Calculated properties

compound & system & theory & mean length of the stretching bonds [Å] \\
\hline
α-cristobalite SiO2(101) with 4.9 single silanols per nm² & band of the Si-O stretch of OH bonded to Si (the lower in wavenumber of 2 such; one mode per cell) at the reacting site before the step O-Hf(C5H5)(NMe2)2* → O-HfH(C5H5)(NMe2)* + MeN=CH2 (earlier: HfCp(NMe2)3 binds at O-H and loses NMe2 as HNMe2), 1.6 nm² cell & GGA-PBEsol & 1.642 \\